Simulation summary

RhV (space group Cmmm), uniaxial [001] strain of +1.6% / DFT-PBEsol / calculated band gap: 0.00 eV
NiRuTiZn (space group Pmmm) / DFT-PBEsol / density of states within about 0.2 eV of the Fermi level: 0.233 states/eV per atom / mean Fermi velocity: 3.574 10⁵ m/s / shear modulus (Hill average): 79.12 GPa / Young's modulus (Hill average): 210.0 GPa / Drude plasma energy (mean over directions): 2.548 eV / resistivity times mean free path, ρλ (mean over directions): 35.72 10⁻¹⁶ Ω m²
Cs2IrKO6 (space group Fm-3m) / DFT-PBEsol / bulk modulus: 40 GPa
Cr4N (space group Cmmm) / DFT-r2SCAN / lowest optical phonon at the zone centre (negative if imaginary): -87.64 cm⁻¹